Computed values

| crystal | symmetry | system | theory | remark | electron effective mass m* [m_0] |
|---|---|---|---|---|---|
| Bi5Sb3S12 | Pm | - | rev-vdW-DF2 | - | 0.48 |
| CrPO5 | P4/n | - | r2SCAN | - | 2.28 |
| ordered ZrIBr0.25Cl0.75 | P1 | - | HSE06+D3(BJ) | doubtful | 0.66 |
| BaRa3Te4 | Pm-3m | - | mTASK | - | 0.41 |
| ordered RbTl2Ta0.5Nb0.5Se4 | P-42m | - | r2SCAN | - | 1.36 |
| TeAsCl | P3m1 | - | rVV10 | - | 0.20 |
| AgIBr2 | C2/m | - | PBEsol | doubtful | 0.35 |
| BaMgGe | Pnma | - | r2SCAN | doubtful: the gap is so narrow that the bands may be inverted | 0.47 |
| KTcO3 | P21/m | - | HSE06 | - | 1.86 |
| Li2CaBr4 | C2/m | - | rMGGAC | - | 1.04 |
| InAl3Ga2PAs5 | Cm | - | TPSS | - | 0.09 |
| ordered Cd0.75Zn0.25S0.75Se0.25 | Pmm2 | - | PBEsol | - | 0.11 |
| PbZnTe2 | P3m1 | two-dimensional crystal, 2 monolayers | HISS+SOC | - | 0.13 |
| WMoS3Se | C2/m | - | HSEsol | - | 0.52 |
| CsVCl6 | C2/m | - | PBEsol | - | 1.56 |
| ordered YGa1.5Sc0.5N3 | C2 | - | PBEsol | - | 0.43 |
| CuBSSe | Cc | - | r²SCAN+SOC | - | 0.42 |
| Cs5AuO2Te | P4/mmm | - | MS2 | - | 1.05 |
| Al2Se2S | P1 | - | PBEsol | doubtful: it relaxed to a cell whose proportions differ from the given one's by over 8% | 0.37 |
| RaGa2Br6 | R3 | - | rev-vdW-DF2 | - | 1.20 |
| magnesium germanium nitride (MgGeN2) | I-42d | - | LDA | - | 0.25 |
| ordered PbSe0.25Te0.75 | P-1 | - | LDA | doubtful | 0.11 |
| B2NP | Pmn21 | - | PBEsol | doubtful: the gap is so narrow that the bands may be inverted | 0.68 |
| AlGeP | P3m1 | - | TM | - | 0.35 |